formula	symmetry	case	method	calculated bandgap [eV]
GaAlPSb	P-4m2	at 3 GPa	r²SCAN	0.7